First-principles data

With r2SCAN, we obtain for the sulfur-boron pair (SGe–BGe) in Ge (trigonal C_3v center with net charge +1, cell parameters taken from experiment) an average B–Ge bond length (3 bonds of the defect B, 64-site supercell, single k-point) of 2.085 Å, an average S–Ge bond length (3 bonds of the defect S, 64-site supercell, single k-point) of 2.426 Å and a total spin magnetic moment of 0 Bohr magnetons.

With dielectric-dependent r2SCAN hybrid on r2SCAN geometries, we obtain for Fe_Si at the 90° Shockley partial in Si (No. 227) (Burgers vector 1/6⟨112⟩, line along ⟨110⟩, glide plane (111), core structure: glide set, with the single-period reconstruction, one defect per 15.4 Å of line) (remark: the same calculation in r2SCAN missed its lab check) a defect–dislocation interaction energy at E_F = E_g/2 above the VBM, attraction counted as positive, charge 0 at the core and -1 in bulk of 1.25 eV.

With HSE06, we obtain for N on C's site next to Si on C's site in C (Fd-3m) (charge 0, spin 1/2, about Cs symmetry, nucleus: C with 4 C at 1.53 to 1.54 Å, 3.72 Å from the atom with the most spin, mean of 2 alike) a ¹³C isotropic hyperfine parameter a_iso of 12.7 MHz, a dipolar ¹³C hyperfine coupling constant T (A∥ = a_iso + 2T) of 1.21 MHz, a ∫(ρ↑ − ρ↓) dV over the atom's Voronoi cell of 0.010 electrons, a l = 0 projected spin population in the atom's PAW sphere of 0.002 electrons and a spin-up minus spin-down p occupation in the atom's PAW sphere of 0.005 electrons.

Calculations on a C atom (bonded to 2 H, C and Ga; one of 2 alike) of intact adsorbed GaEt3 on bare monoclinic HfO2(001) (coverage 0.95 per nm²) with PBEsol ΔSCF on r2SCAN+rVV10 geometries (remark: not checked against measurements; the surface is metastable, as it has a lower form) yield a C 1s binding energy shift referenced to C bonded to 2 H, C and Ga in gaseous triethylgallium of -0.63 eV.

With r2SCAN-D4//ωB97X-D3(BJ), we obtain for the gas-phase protolysis RhCl3 + HBr → RhBrCl2 + HCl (remark: the same calculation in ωB97M-V missed its lab check on transition metals' reaction enthalpies; a ground state's spin is unsure) a ΔH_r(T = 298 K) of -23.3 kJ mol⁻¹.

Calculations on Ge(i) diffusion in TiSi (No. 62) (lattice constants b < c < a) with PBEsol on r2SCAN geometries (remark: not checked against measurements) yield an activation energy for migration in the [010] direction of 1.94 eV, a migration energy for three-dimensional diffusion of 2.20 eV, a highest saddle-point energy along the Ge diffusion path relative to bulk Ge of 5.95 eV, a ΔE (true interstitial − most stable form, on a host atom's site) of 0.53 eV and a diffusion barrier between interstitial sites, excluding paths that rest on a host atom's site of 1.41 eV.

With r2SCAN, we obtain for the magnesium-fluorine pair (MgZr–FO) in monoclinic ZrO2 (charge -1, on the O site with 3 Zr at 2.05 to 2.16 Å, atom: O with 2 Zr at 1.98 to 2.10 Å and 1 Mg at 2.02 Å, 2.0 Å from the defect) a ground-state Bader charge of O of -1.32 e and a shift in the QTAIM atomic charge of O from its value in the defect-free crystal of -0.02 e.

Calculations on RhCl(PF3)2* + B* → Rh(PF3)2* + BCl* over Rh(211) at an B precoverage of 11.2 per nm² (surface cell area 1.78 nm²) with harmonic transition-state theory on optB88-vdW//rev-vdW-DF2 (remark: the same calculation in rev-vdW-DF2 missed its lab check on clean surfaces' barriers; the surface itself rearranges; a bond is so stretched that an adsorbate may be little more than its pieces; it may split as it lands; may be too fast, as any rise to the separated fragments isn't counted) yield a log10 of the forward rate constant in s⁻¹ at 200 °C, per site at unit coverages of 6.3, a log10 of the forward rate constant in s⁻¹ at 300 °C, per site at unit coverages of 7.5 and a log10 of the forward rate constant in s⁻¹ at 400 °C, per site at unit coverages of 8.3.

With PBEsol, we obtain for the band of the wag of CH2 bonded to two C (mixed with the wag of CH2 bonded to C and N; bend of OH bonded to Si; the higher in wavenumber of 2 such; one mode per cell) at the reacting site after the step O-H* + SiMe3(NC4H8) → O-SiMe2(NC4H8)* + CH4 on alpha-cristobalite SiO2 (101) surface carrying 4.9 × 10¹⁴ single silanols/cm² (cell area 1.6 nm²) (remark: such values missed their lab check in r2SCAN+rVV10; the product may have lower forms) a harmonic vibrational wavenumber ν̃ of 1260 1/cm.

With r2SCAN, we obtain for an interstitial tantalum atom (Ta(i)) in alpha-Al2O3 (No. 167) (spin-polarized, total moment 1 μB at charge state 0 and 2 μB at charge state -1, not the lowest-energy structure but a metastable one at charge state 0) (remark: one charge is never the lowest (negative U); the spin is unsure; this method missed its lab check) a charge-state transition level (0/-) referenced to the VBM of 6.56 eV and a charge-state transition level (0/-) under the CBM of 0.59 eV.

Calculations on an N atom (in C8H19N2Ta; bonded to C and Ta) of the adsorbed product of the step O-H* + O-Ta(NtBu)(NEt2)2* → (O)2Ta(NtBu)(NEt2)* + HNEt2 (earlier: Ta(NtBu)(NEt2)3 binds at O-H and loses NEt2 as HNEt2) on amorphous Ta2O5 with 4.7 OH groups/nm² (coverage 0.79 × 10¹⁴ cm⁻²) with r2SCAN+rVV10 (remark: one small patch, and a learned potential made the glass; the surface is metastable, as it has a lower form; the product may have lower forms) yield a N–C bond length of 1.44 Å, a N–Ta bond length of 1.76 Å and a vertical offset Δz from the highest non-H atom of the pre-adsorption surface of 0.7 Å.

Calculations on the reaction Al(CH3)3(g) → Al(CH3)2* + CH3* (dissociative adsorption; Al(CH3)2 goes to the Sb atom and CH3 to the In atom) at two bonded surface atoms (bare In and bare Sb) on clean InSb (110) (1.80 nm² surface cell) with rev-vdW-DF2//r2SCAN+rVV10 (remark: r2SCAN+rVV10 missed its lab check on barriers) yield a forward reaction barrier from the adsorbed state of 0.43 eV, a ΔE‡ measured from the infinitely separated reactants of -0.16 eV, a reverse activation energy of 0.39 eV and an overall barrier height, largest energy difference between any state and a later, higher one of 0.43 eV.

Calculations on the Si DB (back-bond neighbors: 1 Ge, 1 O, 1 Si) near the SiO2/strained Si0.5Ge0.5(001) interface (in-plane lattice constant of Si) (0.7 Å into the Si0.5Ge0.5 from interface 2, total charge 0, reaction: Si• + HF → Si-F + H) with r2SCAN+rVV10 (remark: one path at one site in one model; an end point may not be fully relaxed; not checked against measurements) yield a reaction energy for infinitely separated reactants and products of 0.11 eV.

Calculations on a C atom (bonded to H and 2 C, and to Al of the surface) of intact adsorbed CoCp(CO)2 on clean Al(111) (coverage 0.91 × 10¹⁴ cm⁻²) with PBEsol ΔSCF on r2SCAN+rVV10 geometries (remark: its lab check passed, but had no case like this; partly dissociated, with a bond stretched by over 18%) yield a binding energy of the C 1s photoemission line (zero at the Fermi level, calibrated using one measured line) of 283.82 eV.

With HSE06, we obtain for interstitial Pt in wurtzite GaN (P63mc) (charge +1, spin 1/2, about C1 symmetry, nucleus: Ga with 4 N at 1.90 to 1.95 Å, 3.63 Å from the atom with the most spin) (remark: the isotropic part lacks core polarization) a ⁶⁹Ga isotropic hyperfine coupling of -23.3 MHz and an axial hyperfine coupling constant b of ⁶⁹Ga (with A∥ = a + 2b) of 1.22 MHz.

With RPBE//rev-vdW-DF2, we obtain for Al(N(CH3)2)(Cp)* decomposition to Al(Cp)* and N(CH3)2* on RuAl(110) (Al/Ru-terminated) (remark: an adsorbate's ring lies on the surface, and has nearly left its metal; the saddle has no imaginary mode on a rigid slab; a much lower path may exist) a transition-state energy relative to the adsorbed reactant of 1.03 eV.

With r2SCAN, we obtain for an O atom (bonded to 1 In, 1 Ga and 1 Zn at 1.83 to 2.05 Å) in amorphous In-Ga-Zn oxide (In:Ga:Zn = 1:4:1) (defect-free, quenched sample 5) (remark: such values missed their lab check; a learned potential made the glass) a ¹⁷O C_Q of 3.91 MHz and an EFG asymmetry parameter η of 0.51.

Calculations on La on Si's site in 4H-SiC (P63mc) (4H polytype, quasi-cubic (k) Si site, neutral, 1 unpaired electron) with HSE06 (remark: from a small supercell, whose images affect the defect strongly; the force constants are rough) yield a bond-stretching force constant k between La and its nearest C neighbor of 9.5 eV/Å², a La–C stretching force constant for the 2nd to 3rd nearest C atoms of 10.4 eV/Å² and a La–C stretching force constant for the 4th nearest C atom of 9.7 eV/Å².

With r2SCAN + harmonic transition-state theory, we obtain for a regular Hf-O bond near the HfO2(100) (orthorhombic)/SiO2 (amorphous) interface (0.6 Å into the orthorhombic HfO2 from interface 1, total charge 0, reaction: Hf-O + H2 → Hf-H + H-O) (remark: one path at one site in one model; only H's modes are counted, with one too many at the saddle; no tunnelling; not checked against measurements) a k_f,H/k_f,D at 125 °C of 1.0, a k_f,H/k_f,D at 400 °C of 1.2, a H/D KIE for the reverse step at 125 °C of 2.2 and a H/D KIE for the reverse step at 400 °C of 1.5.

With r2SCAN+rVV10, we obtain for 6-atom Re nucleus on a Mo(110) substrate (lowest-energy 3D or upright configuration) a closest Re···Re contact within the cluster of 2.45 Å, a minimum distance to surface Mo atoms of 2.35 Å, a Q_Bader of the cluster of -1.58 e, a net spin magnetization of the cluster by Hirshfeld partitioning of 0.0 Bohr magnetons and a cluster–support adhesion energy, E_adh (gas-phase cluster fixed in the adsorbed geometry as reference, positive for binding) of 22.18 eV.

Calculations on SiH3N(CH3)2* → SiH2N(CH3)2* + H* on Si-terminated IrSi(011) (b < a < c) with 7.6 Si nm⁻² preadsorbed (surface cell area 1.57 nm²) with rev-vdW-DF2 yield a Si-H bond length in the transition state (breaking bond) of 1.61 Å, a ν‡ (magnitude of the imaginary frequency, fixed slab) of 122 1/cm, a transition-state net Bader charge of the adsorbate of -0.29 e and a ZPE correction to the forward barrier of -0.06 eV.

Calculations on a hydroxyl's O at interstitial H (charge +1) in a-In–Ga–Zn–O with cation ratio In:Ga:Zn = 5:1:6 with LAK with a full core hole on r2SCAN geometries (remark: such values missed their lab check; a learned potential made the glass; some sites aren't minima in HSE06; some sites include a lasting rearrangement of the glass) yield an O K-edge XANES onset energy shift with respect to the same atom in the defect-free host, averaged over the 11 sites where the absorber is bonded to 2 In and 1 Zn of 1.91 eV, an O K-edge NEXAFS onset shift from the defect-free reference at the same atom, averaged over 7 sites with 3 In nearest neighbors of 2.08 eV, an O K-edge XANES onset energy shift with respect to the same atom in the defect-free host, averaged over the 8 sites where the absorber is bonded to 1 In and 2 Zn of 1.93 eV, a change in centroid energy of an atom's O K-edge absorption on introducing the defect, average of 30 sites of 0.96 eV, a defect-induced shift of the O K-edge XAS centroid for the same atom (lowest of 30 sites) of 0.62 eV and an O K-edge XANES centroid shift vs. the same atom without the defect (max of 30 sites) of 1.61 eV.

Calculations on the reaction SiHCl3* → SiHCl2* + Cl* on Si-terminated C54-TiSi2(111) precovered with 10.3 Cl per nm² (1.36 nm² cell) with r2SCAN+rVV10//rev-vdW-DF2 (remark: the same calculation in rev-vdW-DF2 missed its lab check on clean surfaces' barriers; the surface itself rearranges; the layer rearranges into a lower form than its reference; the layer has a lower arrangement that the search missed; counts from the reactant's rearranged layer; the top may be too high, as its layer is in a higher form than the reactant's; may include a further rebuilding of the surface) yield a transition-state energy relative to the adsorbed reactant of 2.55 eV.

Calculations on SiFCH3* → SiCH3* + F* on the Si-terminated Mo5Si3(110) surface with harmonic transition-state theory on optB88-vdW//rev-vdW-DF2 (remark: the same calculation in rev-vdW-DF2 missed its lab check on barriers) yield a decadic logarithm of the forward rate coefficient in s⁻¹ at 200 °C of 4.4, a decadic logarithm of the forward rate coefficient in s⁻¹ at 300 °C of 5.8, a decadic logarithm of the forward rate coefficient in s⁻¹ at 400 °C of 6.8 and a log10 of the reverse rate constant in s⁻¹ at 300 °C, per site at unit coverages of 8.7.